Simulation summary

Q: What does r2SCAN+rVV10 give for the band of the bend of OH bonded to Si (mixed with the Si-O stretch of OH bonded to Si; motion of the slab's own bonds; the lower in wavenumber of 2 such; 2 modes per cell) at the reacting site before the step O-HfCl3* + Me2NNH2 → O-HfCl2(NHNMe2)* + HCl (earlier: HfCl4 binds at O-H and loses Cl as HCl) on α-cristobalite SiO2(101) slab bearing 4.9 single silanols (≡Si-OH) per square nanometer of surface (1.6 nm² supercell) (remark: not checked against measurements; less sure, as it couples to atoms that were held)?
A: The infrared intensity (per cell, field normal to the surface) is 50 km/mol.